Calculated properties

Compound; Method; Remark; ε(0)
49ZrO2-35SiO2-16HfO2 glass (mol%); DFT-r2SCAN; a learned potential made the glass; 14.2
Ge45Sb8Se28S19 glass; DFT-r2SCAN; a learned potential made the glass; 22.1
58HfO2-38.3SiO2-3.6Al2O3 glass (mol%); DFT-r2SCAN; a learned potential made the glass; 10.3
60ZrO2-27SiO2-13SrO glass (mol%); DFT-r2SCAN; a learned potential made the glass; 15.6